Simulation summary

When NaAgNpSe3 (Cmcm, no. 63) is calculated with r²SCAN+rVV10 shifted to the HSE06 gap, the refractive index at long wavelengths is 2.67, the electronic permittivity is 7.13, the refractive index at 589 nm is 3.27, the birefringence at long wavelengths is 0.235, the birefringence at 589 nm is 0.589 and the onset of direct absorption at 1 per μm is 1.97 eV.